compound, case, functional, remark, result
N substituting for O near the a-Al2O3/a-InGaZnO4 interface, 2.5 Å into the amorphous InGaZnO4 from interface 1, r2SCAN, one site in one model; a metastable level in HSE06; the glass itself may hold the carrier; the same calculation in HSE06 missed its lab check, defect level (0/-1) above E_V of a-InGaZnO4 0.66 eV
N on O's site near the interface of amorphous SiO2 on amorphous InGaZnO4, 1.3 Å into the amorphous InGaZnO4 from interface 1, HSE06, one site in one model; one charge is only metastable; the glass itself may hold the carrier; includes a wider rearrangement of the stack; an unsure charge correction; this method missed its lab check, defect level (+5/+4) above E_V of a-InGaZnO4 2.98 eV